formula & symmetry & case & method & remark & result \\
\hline
tantalum disulphide (TaS$_{2}$) & - & 2D form, 2L, parallel orientation, S eclipsing S & PBE+D3(BJ) & - & density of states within about 0.2 eV of the Fermi energy 0.751 states/eV per atom; bilayer binding energy 0.363 J/m2 \\
WSTe & - & 2D form, bilayer, 0° twist, S atop Te & r²SCAN & doubtful & electron affinity χ 3.07 eV \\
tungsten(IV) telluride (WTe$_{2}$) & - & 2D form, 2L, parallel orientation, Te eclipsing Te & HSE06 & doubtful: the step to a band edge, which was taken from another method's bands, may not hold here & electron affinity χ 3.41 eV \\
hexagonal Ta$_{2}$NbVC$_{4}$ & #187 & 2/2 superlattice & AM05 & - & theoretical band gap 0.00 eV \\
rhombohedral SnGeTe$_{2}$ & #160 & 4/4 superlattice & PET-OMat-S (machine-learned potential) & - & volume per atom 30.8 A^3/atom \\
KNaLi2Te2 & Pccm & 2 + 2 superlattice & LDA & - & conduction-band effective mass 0.22 m0 \\
rhombohedral Hf$_{3}$Zr$_{3}$C$_{2}$N$_{2}$ & #148 & 2/2 superlattice & GGA-PBE & - & heat of formation -1.15 eV atom⁻¹ \\
orthorhombic Sc$_{2}$TaNbO$_{8}$ & #47 & 1/1 superlattice & WC & doubtful: it includes the strain energy of another functional's geometry & heat of formation -3.16 eV atom⁻¹ \\
TaWN2 & P-6m2 & - & r²SCAN & - & volume per atom 10.5 A^3/atom \\
trigonal InGaSb$_{2}$ & #156 & - & GGA-PBE & - & heat of formation -0.11 eV atom⁻¹ \\
monoclinic In$_{4}$AlGaN$_{6}$ & #6 & 1/1 superlattice & PET-OMAD-S+D3(BJ) (machine-learned potential) & - & bulk modulus K 152 GPa \\
cubic Ga$_{4}$Sb$_{3}$P & #215 & - & LDA & - & density of states within about 0.4 eV of the Fermi energy 0.037 states/eV per atom \\